* Fr2Na3ICl4 in Cm: r²SCAN (remark: doubtful: this method may have relaxed the cell to another structure than the given one) highest Gamma-point phonon wavenumber of the calculated cell 235.8 cm^-1
* InAlB2P4 in Pmm2: r²SCAN+D3(BJ) calculated band gap 0.65 eV
* ZrAgGa2 in P4/mmm: r²SCAN unit-cell edge length a 4.209 Å, cell length c 3.953 Å, density 8.027 g/cm^3, avg. NN distance r_NN 2.887 Å, minimum first-shell coordination distance d_min of Ag 2.887 Å, longest Ag bond length in the first coordination shell 2.976 Å
* MoNi3 in P6_3/mmc: HSE06 average DOS within approximately ±0.2 eV of the Fermi level 0.651 states/eV per atom, G_VRH 96.30 GPa, VRH-averaged elastic modulus E 256.0 GPa, elastic modulus C11 398.8 GPa, elastic modulus C12 221.2 GPa, elastic modulus C13 139.7 GPa
* TlHgRhI6 in P312: HSE06 density 5.774 g/cm^3, avg. NN distance r_NN 2.809 Å, unit-cell edge length a 7.440 Å, cell length c 7.615 Å, mean distance between the mercury site and the 6 closest atoms 3.015 Å
* InGaBAlP4 in Pm, under uniaxial strain of -2.4% in the [001] direction: r²SCAN (remark: without LO-TO splitting) highest-frequency Γ mode without LO–TO splitting 647 cm^-1
* Sn5C in P3m1: LDA (remark: without LO-TO splitting) highest-frequency Γ mode without LO–TO splitting 536 cm^-1
* Ag4O3 in I4_1/amd: N12 average DOS within approximately ±0.4 eV of the Fermi level 0.430 states/eV per atom
* Sn2GeSi5 in Cmm2: LDA incompressibility 77 GPa
* Sc2GeS4 in C2/m: r²SCAN volume 21.6 Å³ per atom
* Ga4BP4Sb in R3m: r²SCAN volume 20.1 Å³ per atom
* Sr3Ca3SnS8 in R-3m, under uniaxial strain of +1.5% in the [11-20] direction: OFR2 calculated band gap 1.23 eV